Simulation summary

hexagonal NbSnS2Se2 (space group No. 187) (pressurized to 1 GPa) was studied in r2SCAN+D3(BJ), where its density of states within about 0.2 eV of the Fermi level equals 0.590 states/eV per atom.

HfCuSn (space group F-43m) (on the lattice of HfIrSn) was studied in vdW-DF3-opt1, where its density of states within about 0.2 eV of the Fermi level equals 0.557 states/eV per atom and its mean Fermi velocity equals 5.226 10⁵ m/s.

trigonal Pt3CuAl2 (space group No. 156) (lattice parameters set to Ag3CuAl2 values) was studied in WC, where its density of states within about 0.2 eV of the Fermi level equals 0.524 states/eV per atom.

orthorhombic ScSn (space group No. 63) was studied in HSEsol, where its density of states within about 0.2 eV of the Fermi level equals 0.433 states/eV per atom and its mean Fermi velocity equals 5.672 10⁵ m/s.

Within r2SCAN, hexagonal Sc3RuAl3Sn2 (space group No. 189) is found to have a density of states within about 0.2 eV of the Fermi level of 0.273 states/eV per atom.

Mn2CdZnO4 (space group I-42m) (on the lattice of Mg2CdZnO4) was studied in TASK, where its density of states within about 0.2 eV of the Fermi level equals 0.048 states/eV per atom, its spin polarisation near the Fermi level equals 100 % and its largest spin moment on one atom equals 4.521 μB.

HfZrTiTe6 (space group P312) was studied in rVV10, where its density of states within about 0.2 eV of the Fermi level equals 0.427 states/eV per atom, its shear modulus (Hill average) equals 19.16 GPa, its Young's modulus (Hill average) equals 47.66 GPa, its elastic constant C11 equals 71.55 GPa, its elastic constant C12 equals 17.58 GPa and its elastic constant C13 equals 15.79 GPa.

Within AM05, cubic TiZr2V (space group No. 216) is found to have a density of states within about 0.2 eV of the Fermi level of 1.798 states/eV per atom, a mean Fermi velocity of 3.001 10⁵ m/s, a spin polarisation near the Fermi level of -8.04 % and a largest spin moment on one atom of 1.192 μB.

Within PBEsol+SOC, trigonal Fe2Co3Ge (space group No. 164) (-1% [0001] uniaxial strain) is found to have a density of states within about 0.2 eV of the Fermi level of 0.890 states/eV per atom, a largest spin moment on one atom of 2.790 μB and a largest orbital moment on one atom, in size of 0.065 μB.

Within LDA, trigonal HfMoS3Te (space group No. 156) (pressurized to 1 GPa) is found to have a density of states within about 0.2 eV of the Fermi level of 0.655 states/eV per atom.

orthorhombic CuAl5 (space group No. 47) (lattice parameters set to AgAl5 values) was studied in r2SCAN, where its density of states within about 0.2 eV of the Fermi level equals 0.338 states/eV per atom, its Drude plasma energy (mean over directions) equals 9.817 eV and its resistivity times mean free path, ρλ (mean over directions) equals 6.714 10⁻¹⁶ Ω m².

Within HISS, tetragonal Ta5W (space group No. 123) is found to have a density of states within about 0.2 eV of the Fermi level of 0.825 states/eV per atom.

tetragonal Mg3Y2La (space group No. 123) (lattice parameters set to Mg3Y2Sc values) was studied in PBEsol, where its density of states within about 0.2 eV of the Fermi level equals 1.020 states/eV per atom.

tetragonal Hf2TiC3 (space group No. 139) was studied in r2SCAN+SOC, where its density of states within about 0.2 eV of the Fermi level equals 0.121 states/eV per atom.

tetragonal VSiSb (space group No. 129) was studied in SCAN, where its density of states within about 0.2 eV of the Fermi level equals 0.199 states/eV per atom.

Ti2MoAlN2 (space group Imm2) was studied in r2SCAN+SOC, where its density of states within about 0.2 eV of the Fermi level equals 0.632 states/eV per atom.

HfBi2 (space group P4/nmm) was studied in LDA, where its density of states within about 0.2 eV of the Fermi level equals 0.412 states/eV per atom.

tetragonal MgZrZn (space group No. 129) was studied in HSE06, where its density of states within about 0.2 eV of the Fermi level equals 0.494 states/eV per atom.

Within r2SCAN+rVV10, cubic LuNi4Sn (space group No. 216) is found to have a density of states within about 0.2 eV of the Fermi level of 0.791 states/eV per atom.

Within MS-PBEl, hexagonal Ta2RuN (space group No. 187) is found to have a density of states within about 0.2 eV of the Fermi level of 0.876 states/eV per atom and a mean Fermi velocity of 2.944 10⁵ m/s.

Within PBEsol, rhombohedral La2TiTe (space group No. 166) (remark: not the ground state) is found to have a density of states within about 0.2 eV of the Fermi level of 1.577 states/eV per atom, a mean Fermi velocity of 1.592 10⁵ m/s, a spin polarisation near the Fermi level of 54.11 %, a shear modulus (Hill average) of 12.18 GPa, a Young's modulus (Hill average) of 33.48 GPa and an elastic constant C11 of 59.60 GPa.

Within LDA, NiAlGe (space group F-43m) (at 4 GPa) is found to have a density of states within about 0.2 eV of the Fermi level of 0.323 states/eV per atom and a mean Fermi velocity of 9.240 10⁵ m/s.

tetragonal CrNi2Ag (space group No. 123) (pressurized to 2.5 GPa) was studied in PBEsol, where its density of states within about 0.2 eV of the Fermi level equals 0.861 states/eV per atom and its mean Fermi velocity equals 3.404 10⁵ m/s.

trigonal TiTa2CN2 (space group No. 164) was studied in r2SCAN, where its density of states within about 0.2 eV of the Fermi level equals 0.424 states/eV per atom, its Drude plasma energy (mean over directions) equals 8.173 eV, its Drude plasma energy (in the basal plane) equals 8.258 eV, its Drude plasma energy (along c) equals 8.001 eV, its resistivity times mean free path, ρλ (mean over directions) equals 6.221 10⁻¹⁶ Ω m² and its resistivity times mean free path, ρλ (in the basal plane) equals 6.133 10⁻¹⁶ Ω m².